Computed values

r2SCAN+rVV10 gives Ga/Ta co-doped tetragonal Hf0.5Zr0.5O2 (P42/nmc) with 12.5% Ga and 12.5% Ta on the cation sites (no applied stress, one SQS realization with cell contents Hf12Zr12Ga4Ta4O64) a crystal volume per cation-sublattice site of 32.97 Å3.
r2SCAN+rVV10 predicts that polar o-Hf0.5Zr0.5O2 with 3.12% of the cations replaced by Ce (no applied stress, one SQS realization with cell contents Zr16Hf15CeO64) has a crystal volume per cation-sublattice site of 33.75 Å3 and an average anion off-centering along the polar direction, relative to the fluorite sites of 0.284 angstrom.
r2SCAN+rVV10 predicts that tetragonal (P42/nmc) HfO2 with Y on 6.25% of the cation sites and compensating vacancies on 1.56% of the O sites (clamped to the polar phase's (001) plane at +3% biaxial strain, in its own lowest orientation, one quasi-random Hf30Y2O63 cell) (remark: the tetragonal cell is distorted, and is tetragonal only on average) has a crystal volume per cation-sublattice site of 35.27 Å3 and a σin-plane, mean (+ tensile, − compressive) of 5.8 GPa.
r2SCAN+rVV10 gives germanium-doped tetragonal-phase Hf0.5Zr0.5O2 (P42/nmc), doping level 6.25% of cation sites (polar-phase (001) in-plane lattice, ε∥ = +1%, this phase in its lowest-energy epitaxial orientation, single quasirandom Hf15Zr15Ge2O64 supercell) (remark: the tetragonal cell is distorted, and is tetragonal only on average) a crystal volume per cation-sublattice site of 33.95 Å3 and a σin-plane, mean (+ tensile, − compressive) of 2.7 GPa.
r2SCAN+rVV10 predicts that Sc:ZrO2 in the antipolar Pbca phase, 6.25 cation% Sc, with compensating V_O on 1.56% of O sites (no applied stress, one SQS realization with cell contents Zr30Sc2O63) has a crystal volume per cation-sublattice site of 33.66 Å3.
r2SCAN+rVV10 predicts that layered hexagonal Al0.83Sc0.17N alloyed with Ga (16.7% of the cation sublattice), flat layers imposed (no applied stress, one SQS realization with cell contents Al32Sc8Ga8N48) has a crystal volume per cation-sublattice site of 21.01 Å3 and a c/a ratio of 1.274.
r2SCAN+rVV10 gives HfO2 (polar orthorhombic Pca2₁) doped with Ba on 3.12% of the cation sublattice and charge-balanced by vacancies on 1.56% of O sites ((111) film, -1% biaxial strain, one Hf31BaO63 SQS, lowest-barrier unconstrained switching path found, 32 f.u.) a transition-state cell volume normalized per cation site of 33.36 Å3 and a theoretical band gap (at the transition state) of 4.55 eV.
r2SCAN+rVV10 predicts that t-phase HfO2 (P42/nmc) with 6.25% Co (cation-site basis) and 3.12% compensating O vacancies (O-site basis) (no applied stress, one SQS realization with cell contents Hf30Co2O62) (remark: the tetragonal cell is distorted, and is tetragonal only on average) has a crystal volume per cation-sublattice site of 32.84 Å3 and a net spin magnetization per simulation cell (FM initial moments) of 6 Bohr magnetons.
r2SCAN+rVV10 predicts that wurtzite AlN doped with 8.33% In on the cation sites (biaxially strained (-3%) (0001) film, single Al44In4N48 SQS, coherent polarization reversal through the layered hexagonal phase) has a transition-state cell volume normalized per cation site of 19.74 Å3, an axial ratio c/a of the saddle-point configuration of 1.616 and a theoretical band gap (at the transition state) of 3.42 eV.
r2SCAN+rVV10 predicts that rock salt GaN with compensating vacancies on 2.08% of the cation sites and compensating vacancies on 2.08% of the N sites (variable-cell relaxation to zero stress, Ga47N47 supercell) has a crystal volume per cation-sublattice site of 18.77 Å3.
r2SCAN+rVV10 gives tetragonal (P42/nmc) Hf0.5Zr0.5O2 with Ga on 12.5% of the cation sites and compensating vacancies on 3.12% of the O sites (clamped to the polar phase's (001) plane at -2% biaxial strain, in its own lowest orientation, one quasi-random Hf14Zr14Ga4O62 cell) (remark: the tetragonal cell is distorted, and is tetragonal only on average) a crystal volume per cation-sublattice site of 32.34 Å3 and a σin-plane, mean (+ tensile, − compressive) of -5.6 GPa.
r2SCAN+rVV10 gives polar orthorhombic (Pca21) HfO2 with Al on 6.25% of the cation sites and compensating vacancies on 1.56% of the O sites ((001) film at -3% biaxial strain, one quasi-random Hf30Al2O63 cell) a crystal volume per cation-sublattice site of 31.49 Å3, an average anion off-centering along the polar direction, relative to the fluorite sites of 0.264 angstrom and a σin-plane, mean (+ tensile, − compressive) of -15.1 GPa.
r2SCAN+rVV10 predicts that Ce-doped o-ZrO2 (Pca2₁) at 6.25% of the cation sites, with the dopants layered in successive adjacent cation planes perpendicular to b (zero stress, Zr30Ce2O64 supercell, homogeneous switching via Pbcm with O atoms crossing the cation planes) has a transition-state cell volume normalized per cation site of 33.48 Å3 and a theoretical band gap (at the transition state) of 2.49 eV.
r2SCAN+rVV10 gives ZB ZnO containing 16.7% magnesium (cation basis) (no applied stress, one SQS realization with cell contents Zn40Mg8O48) a crystal volume per cation-sublattice site of 23.40 Å3.
r2SCAN+rVV10 predicts that Hf0.5Zr0.5O2 (polar orthorhombic Pca2₁) doped with Y on 6.25% of the cation sublattice and charge-balanced by vacancies on 1.56% of O sites (film orientation (111), biaxial strain -3%, one Hf15Zr15Y2O63 SQS, switching path: uniform, via tetragonal) has a transition-state cell volume normalized per cation site of 33.09 Å3 and a theoretical band gap (at the transition state) of 4.10 eV.
r2SCAN+rVV10 predicts that antipolar orthorhombic (Pbca) ZrO2 with Sc on 6.25% of the cation sites and compensating vacancies on 1.56% of the O sites (clamped to the polar phase's (001) plane at 0% biaxial strain, in its own lowest orientation, one quasi-random Zr30Sc2O63 cell) has a crystal volume per cation-sublattice site of 33.55 Å3 and a σin-plane, mean (+ tensile, − compressive) of -1.0 GPa.
r2SCAN+rVV10 gives layered hexagonal AlN alloyed with B (2.08% of the cation sublattice), flat layers imposed (no applied stress, one SQS realization with cell contents Al47BN48) a crystal volume per cation-sublattice site of 19.26 Å3 and a c/a ratio of 1.273.
r2SCAN+rVV10 gives layered hexagonal GaN alloyed with Sc (12.5% of the cation sublattice), flat layers imposed (no applied stress, one SQS realization with cell contents Ga42Sc6N48) a crystal volume per cation-sublattice site of 22.61 Å3 and a c/a ratio of 1.378.
r2SCAN+rVV10 predicts that Zn-Si co-doped wurtzite GaN with 12.5% Zn and 12.5% Si on the cation sites (cell relaxed to zero stress, single Ga36Zn6Si6N48 SQS, all units switched together via the layered hexagonal phase) has a transition-state cell volume normalized per cation site of 21.67 Å3, an axial ratio c/a of the saddle-point configuration of 1.411 and a theoretical band gap (at the transition state) of 1.44 eV.
r2SCAN+rVV10 gives layered hexagonal (held flat) AlN (clamped to the wurtzite phase's (0001) plane at -2% biaxial strain) a crystal volume per cation-sublattice site of 18.04 Å3, a c/a ratio of 1.481 and a σin-plane, mean (+ tensile, − compressive) of -52.8 GPa.
r2SCAN+rVV10 predicts that Al,Ti-codoped polar orthorhombic (Pca2_1) Hf0.5Zr0.5O2 with Al on 12.5% and Ti on 6.25% of the cation sites and compensating vacancies on 3.12% of the O sites (no applied stress, one SQS realization with cell contents Hf13Zr13Al4Ti2O62) (remark: a more distorted form of the stress-free polar phase is lower) has a crystal volume per cation-sublattice site of 32.98 Å3 and an average anion off-centering along the polar direction, relative to the fluorite sites of 0.158 angstrom.
r2SCAN+rVV10 predicts that antipolar orthorhombic (Pbca) ZrO2 with Al on 6.25% of the cation sites, Ge on 3.12% of the cation sites and compensating vacancies on 1.56% of the O sites (stress-free, one quasi-random Zr29Al2GeO63 cell) has a crystal volume per cation-sublattice site of 33.04 Å3.
r2SCAN+rVV10 predicts that wurtzite Al0.75Sc0.25N doped with 2.08% Lu on the cation sites (cell relaxed to zero stress, single Al35Sc12LuN48 SQS, all units switched together via the layered hexagonal phase) has a transition-state cell volume normalized per cation site of 21.61 Å3, an axial ratio c/a of the saddle-point configuration of 1.291 and a theoretical band gap (at the transition state) of 2.26 eV.
r2SCAN+rVV10 gives wurtzite Ga0.75Sc0.25N with B on 12.5% of the cation sites (stress-free, one quasi-random Ga30Sc12B6N48 cell, lowest unconstrained path found for polarization reversal in 48 formula units) a transition-state cell volume normalized per cation site of 22.88 Å3, an axial ratio c/a of the saddle-point configuration of 1.539 and a theoretical band gap (at the transition state) of 2.09 eV.
r2SCAN+rVV10 predicts that layered hexagonal Al0.75Sc0.25N alloyed with La (4.17% of the cation sublattice), flat layers imposed (no applied stress, one SQS realization with cell contents Al34Sc12La2N48) has a crystal volume per cation-sublattice site of 22.18 Å3 and a c/a ratio of 1.256.
r2SCAN+rVV10 predicts that wurtzite AlN doped with 16.7% Gd on the cation sites (biaxially strained (-1%) (0001) film, single Al40Gd8N48 SQS, coherent polarization reversal through the layered hexagonal phase) (remark: 4f levels left out) has a transition-state cell volume normalized per cation site of 21.54 Å3, an axial ratio c/a of the saddle-point configuration of 1.525 and a theoretical band gap (at the transition state) of 2.70 eV.
r2SCAN+rVV10 predicts that Hf0.5Zr0.5O2 (polar orthorhombic Pca2₁) doped with Ga on 6.25% of the cation sublattice and charge-balanced by vacancies on 1.56% of O sites (film orientation (001), biaxial strain -2%, one Hf15Zr15Ga2O63 SQS, switching path: uniform, via tetragonal) has a transition-state cell volume normalized per cation site of 32.47 Å3 and a theoretical band gap (at the transition state) of 4.10 eV.
r2SCAN+rVV10 predicts that cation-codoped polar orthorhombic ZrO2 containing Ca (3.12% of cation sites) and Ta (6.25% of cation sites) (unstressed, one Zr29Ta2CaO64 SQS, +P to −P along the lowest unconstrained path located, 32 f.u. switched) has a transition-state cell volume normalized per cation site of 33.95 Å3 and a theoretical band gap (at the transition state) of 4.33 eV.
r2SCAN+rVV10 gives P42/nmc-phase Hf0.5Zr0.5O2 with 6.25% Ge cation substitution and uncompensated vacancies on 3.12% of the O sites (no applied stress, one SQS realization with cell contents Hf15Zr15Ge2O62) a crystal volume per cation-sublattice site of 33.25 Å3.
r2SCAN+rVV10 gives Hf0.5Zr0.5O2 (polar orthorhombic Pca2₁) doped with La on 6.25% of the cation sublattice and charge-balanced by vacancies on 1.56% of O sites (at zero stress, one Hf15Zr15La2O63 SQS realization, spatially uniform switching, roles of polar and spacer layers exchanged) a transition-state cell volume normalized per cation site of 34.24 Å3 and a theoretical band gap (at the transition state) of 4.09 eV.
r2SCAN+rVV10 gives wurtzite GaN doped with 16.7% In on the cation sites (no applied stress, one SQS realization with cell contents Ga40In8N48) a crystal volume per cation-sublattice site of 23.86 Å3, a c/a ratio of 1.625 and an average internal parameter u of 0.3773.
r2SCAN+rVV10 predicts that wurtzite Al0.67Sc0.33N doped with 16.7% Ga on the cation sites ((0001) film, +1% biaxial strain, one Al24Sc16Ga8N48 SQS, lowest-barrier unconstrained switching path found, 48 f.u.) has a transition-state cell volume normalized per cation site of 23.67 Å3, an axial ratio c/a of the saddle-point configuration of 1.518 and a theoretical band gap (at the transition state) of 3.16 eV.